Computed values

transition-state theory on r2SCAN+rVV10 (no better than guessing on published processes) gives the initial uptake of MoCl5 after the inhibitor methanesulfonic acid (100 Pa; a layer with a one-molecule gap in each cell wherever it stays) on bare Mo(110) vs. amorphous Si₃N₄, NH₂ and NH densities 4.3 and 4.3 nm⁻² (precursor at 10 Pa) (remark: this method missed its lab check on sticking probabilities; first steps on ideal surfaces, not a film's selectivity; one patch of a glass that a learned potential made; the slab has a lower form; this approach missed its lab check on selectivity; uptake on Mo(110) is rough; uptake on Si3N4 is rough) a log10 of the uptake rate on Mo(110) over that on Si3N4 (250 °C) of 5.4, a log10 of the uptake rate on Mo(110) over that on Si3N4 (400 °C) of 4.6 and a log10 of the uptake rate on Mo(110) over that on Si3N4 (550 °C) of 4.2.